compound, system, theory, remark, result
interstitial H near the pseudomorphic Al0.25Ga0.75As/GaAs(001) interface, "7.0 Å into the GaAs from interface 2, bonded to 1 As + 1 Ga at charge +1, bonded to 1 Ga at charge -1, Fermi level at the VBM of GaAs, against H2 molecules", HSE06, one site in one model; its depth differs with its charge; not checked against measurements, ΔH_f (q = -1) 2.42 eV
vacant O site near the boundary between non-crystalline La2O3 and non-crystalline SiO2, "4.1 Å into a-La2O3 from interface 1, 4 La neighbors (E_F = E_VBM of a-La2O3, μ set by O2 molecules)", HSE06, one site in one model; not checked against measurements, ΔH_f (q = +1) 1.98 eV
atomic H on I-precovered Ir(111) (2.9 I/nm²), lateral cell area: 1.03 nm², r²SCAN+rVV10//rev-vdW-DF2, the same calculation in rev-vdW-DF2 missed its lab check on clean surfaces, formation energy relative to H2(g) -0.58 eV; ΔE_ads relative to the clean surface (positive = weaker adsorption) 0.04 eV
V_P near the interface of Al2O3 with the In-terminated (001) face of InP, "1.9 Å into the InP from interface 2, the lower cation-terminated (001) face of InP against Al2O3, at a site bonded to 4 In, Fermi level at the VBM of InP, against black P", HISS, one site in one model; includes a wider rearrangement of the stack; not checked against measurements, ΔH_f (q = 0) 2.31 eV
CH2OH(ads) on Ru(10-15) with an initial EtCp coverage of 1.8 per nm², lateral cell area: 1.69 nm², rev-vdW-DF2, this method missed its lab check on clean surfaces, "formation energy taking CH4(g), H2O(g) and H2(g) as reference states 0.66 eV"
NiCl adsorbed on Ni/Si-terminated NiSi(111) precovered with 7.8 Ni per nm², 1.16 nm² cell, optB88-vdW//rev-vdW-DF2, the same calculation in rev-vdW-DF2 missed its lab check on clean surfaces, "reaction energy of formation from solid nickel, gaseous HCl and gaseous H2 -1.60 eV; ΔE_ads relative to the clean surface (positive = weaker adsorption) 0.30 eV"
CH2CCHC(CH)O/RuAl(110) with mixed Al/Ru termination, -, optB88-vdW//rev-vdW-DF2, the same calculation in rev-vdW-DF2 missed its lab check, "formation energy taking CH4(g), H2O(g) and H2(g) as reference states 5.19 eV"
SiH3SiH2SiH2 adsorbed on Ru/Si-terminated CsCl-type RuSi(110) precovered with 6.2 CO per nm², lateral cell area: 0.97 nm², RPBE//rev-vdW-DF2, the same calculation in rev-vdW-DF2 missed its lab check on clean surfaces, energy of formation from SiH4(g) and H2(g) 0.14 eV
PH adsorbed on the Rh(100) surface, -, rev-vdW-DF2, this method missed its lab check, energy of formation from PH3(g) and H2(g) -3.09 eV
Ga interstitial near the amorphous Al2O3/amorphous InGaZn4O7 interface, "1.0 Å into the amorphous InGaZn4O7 from interface 1, bonded to 5 O at charge +3, bonded to 3 O + 1 Zn at charge +1, Fermi level at the VBM of amorphous InGaZn4O7, against α-Ga", HSE06, one site in one model; includes a wider rearrangement of the stack; the defect moves or rebonds away from this site; a hybrid's energy for a metal is a doubtful reference; not checked against measurements, ΔH_f (q = +3) -7.80 eV; ΔH_f (q = +2) -4.03 eV; ΔH_f (q = +1) -1.99 eV
interstitial H near the Si(001)/Si2N2O interface, "0.5 Å deep on the Si side of interface 1, 1 Si bonds for q = +1, 1 Si bonds for q = -1, E_F = E_VBM(Si), μ from H2 molecules", r2SCAN, one site in one model; includes a wider rearrangement of the stack; not checked against measurements, ΔH_f (q = +1) 0.25 eV
Si vacancy near the HfO2/Si(001) interface, "8.5 Å into the Si from interface 2, the lower (001) face of Si against HfO2, at a site bonded to 4 Si, Fermi level at the VBM of Si, against Si", r2SCAN, one site in one model; a nearby site is lower; a lower state of another sort isn't counted; not checked against measurements, ΔH_f (q = +2) 4.23 eV; ΔH_f (q = +1) 3.86 eV; ΔH_f (q = -2) 5.21 eV
Pt(C2H5)F5 adsorbed on the Pt(111) surface, -, RPBE//rev-vdW-DF2, the same calculation in rev-vdW-DF2 missed its lab check, "E_f (vs. Pt(s), CH4(g), HF(g), H2(g)) 6.37 eV"
SiClN(C(CH3)(NCH3))(CH3) adsorbed on a cobalt/silicon-terminated CoSi2(110) slab, -, rev-vdW-DF2, this method missed its lab check, "E_form relative to CH4, NH3, SiH4, HCl and H2 gases 1.46 eV"
SiClI2 adsorbed on Si-terminated Mo5Si3(110), -, r²SCAN+rVV10//rev-vdW-DF2, the same calculation in rev-vdW-DF2 missed its lab check, "E_form using HCl, SiH4, HI and H2 gases as references -3.72 eV"
H_i at the SiO2/Al0.25Ga0.75N interface for both polarities of Al0.25Ga0.75N, "2.4 Å into the amorphous SiO2 from interface 1, the metal face, (0001), of Al0.25Ga0.75N against SiO2, bonded to 1 O at charge +1, bonded to 1 Al + 1 Si at charge -1, Fermi level at the VBM of Al0.25Ga0.75N, against H2 molecules", HSE06, "one site in one model; the H stays a proton, with its electrons on the stack's own atoms; not checked against measurements", ΔH_f (q = 0) 1.20 eV
interstitial H near the pseudomorphic Al0.5Ga0.5N/GaN(0001) interface, "5.1 Å into the GaN from interface 2, the N face, (000-1), of GaN against Al0.5Ga0.5N, bonded to 1 N at charge +1, bonded to 3 Ga at charge -1, Fermi level at the VBM of GaN, against H2 molecules", HISS, one site in one model; not checked against measurements, ΔH_f (q = 0) 3.13 eV; ΔH_f (q = -1) 5.54 eV
an As vacancy near the interface of pseudomorphic In0.5Al0.5As on In0.5Ga0.5As(001), "8.1 Å into the In0.5Al0.5As from interface 2, at a site bonded to 2 Al + 2 In, Fermi level at the VBM of In0.5Ga0.5As, against grey As", HISS, one site in one model; the defect moves or rebonds away from this site; not converged with the cell's size; not checked against measurements, ΔH_f (q = -3) 7.66 eV
SiHCl2 adsorbed on the Si-terminated (011) surface of MnP-type RhSi (axes b < a < c) with 12.6 Si per nm² adsorbed beforehand, lateral cell area: 1.58 nm², r²SCAN+rVV10//rev-vdW-DF2, the same calculation in rev-vdW-DF2 missed its lab check on clean surfaces; the search may have missed a lower arrangement of the layer, "formation energy taking HCl(g), SiH4(g) and H2(g) as reference states -2.56 eV"
adsorbed Ni(CH2CHCH2) on Si-terminated NiSi2(111) carrying 15.6 pre-adsorbed Ni per nm², lateral cell area: 1.15 nm², rev-vdW-DF2, this method missed its lab check on clean surfaces, "reaction energy of formation from solid nickel, gaseous CH4 and gaseous H2 2.42 eV; ΔE_ads relative to the clean surface (positive = weaker adsorption) 0.78 eV"
Hf(MeCp)2(CH3) adsorbed on Hf/N-terminated HfN(100), -, RPBE//rev-vdW-DF2, the same calculation in rev-vdW-DF2 missed its lab check, "reaction energy of formation from solid hafnium, gaseous CH4 and gaseous H2 14.36 eV"
O_i near the m-HfO2(001)/a-SiO2 interface, "0.1 Å into the amorphous SiO2 from interface 2, bonded to 2 Si at charge 0, bonded to 2 Si at charge -2, Fermi level at the VBM of monoclinic HfO2, against O2 molecules", HSE06, one site in one model; the defect moves or rebonds away from this site; its depth differs with its charge; not checked against measurements, ΔH_f (q = -1) 3.93 eV
CH2C* on Al-terminated D0₂₃ (tI16) ZrAl3(110), -, optB88-vdW//rev-vdW-DF2, the same calculation in rev-vdW-DF2 missed its lab check, energy of formation from CH4(g) and H2(g) 2.17 eV
substitutional F on the O site in amorphous Ga-Zn-O (Ga:Zn = 1:2), "O site whose first shell was Zn at 1.95, 1.97, 2.00 and 2.02 Å, electron chemical potential at the CBM, atomic chemical potentials set by ½F2 and ½O2", HSE06, a learned potential made the glass; not checked against measurements; one site in one model; includes a lasting rearrangement of the glass, charged-state formation energy (q = +1) -1.23 eV
SiH2I adsorbed on Si-terminated PtSi(011) (axes b < a < c) precovered with 15.8 Si per nm², lateral cell area: 1.58 nm², r²SCAN+rVV10//rev-vdW-DF2, the same calculation in rev-vdW-DF2 missed its lab check on clean surfaces; the surface itself rearranges; the layer rearranges into a lower form than its reference; the search may have missed a lower arrangement of the layer, "formation energy taking SiH4(g), HI(g) and H2(g) as reference states -1.69 eV; ΔE_ads relative to the clean surface (positive = weaker adsorption) 0.30 eV"
"V_P close to the coherent In0.5Ga0.5P/GaAs(001) heterointerface, In0.5Ga0.5P strained to GaAs", "6.3 Å into the In0.5Ga0.5P from interface 1, at a site bonded to 2 Ga + 2 In, Fermi level at the VBM of GaAs, against black P", HSE06, one site in one model; not checked against measurements, ΔH_f (q = +1) 2.11 eV; ΔH_f (q = 0) 2.95 eV; ΔH_f (q = -1) 3.78 eV; ΔH_f (q = -2) 5.12 eV
Al(C2H5)(EtCp) adsorbed on Al-terminated NiAl(100), -, r²SCAN+rVV10//rev-vdW-DF2, "the same calculation in rev-vdW-DF2 missed its lab check; an adsorbate's ring lies on the surface, and has nearly left its metal; some starts fell apart, so it may be short-lived", "reaction energy of formation from solid aluminum, gaseous CH4 and gaseous H2 7.15 eV"
substitutional F on the O site in amorphous Ga-Zn-O (Ga:Zn = 2:1), "mean over sites, Fermi level at the conduction band minimum, against ½F2 and ½O2", DD-PBE0, a learned potential made the glass; not checked against measurements, charged-state formation energy (q = +1) 0.47 eV; charged-state formation energy (q = -1) -0.04 eV
O_i near the o-Hf0.5Zr0.5O2(100)/a-Al2O3 interface, "0.6 Å into the orthorhombic Hf0.5Zr0.5O2 from interface 1, bonded to 1 Al + 1 Hf + 1 O + 1 Zr at charge +2, bonded to 1 Al + 1 Hf + 1 Zr at charge -2, Fermi level at the VBM of orthorhombic Hf0.5Zr0.5O2, against O2 molecules", HISS, one site in one model; not checked against measurements, ΔH_f (q = +1) -0.34 eV; ΔH_f (q = 0) 1.01 eV
Al(CH3)2 adsorbed on Al/Co-terminated CoAl(110) precovered with 6.6 Cl per nm², 0.91 nm² cell, rev-vdW-DF2, this method missed its lab check on clean surfaces, "reaction energy of formation from solid aluminum, gaseous CH4 and gaseous H2 0.01 eV"
"V_Ga close to the coherent Al0.25Ga0.75N/GaN(0001) heterointerface, Al0.25Ga0.75N strained to GaN", "depth 3.6 Å in GaN, interface 1, Ga-polar (0001) surface of GaN facing Al0.25Ga0.75N, 4 N first neighbours, Fermi level at GaN VBM, relative to α-Ga", HSE06, one site in one model; the defect moves or rebonds away from this site; includes a wider rearrangement of the stack; a hybrid's energy for a metal is a doubtful reference; not checked against measurements, ΔH_f (q = +4) 5.11 eV
N on O's site near the interface of SiO2 on the polar faces of GaN, "2.6 Å into the amorphous SiO2 from interface 2, the N face, (000-1), of GaN against SiO2, at a site bonded to 2 Si, Fermi level at the VBM of GaN, against N2 molecules and O2 molecules", r2SCAN, one site in one model; includes a wider rearrangement of the stack; not converged with the cell's size; not checked against measurements, ΔH_f (q = +2) 4.37 eV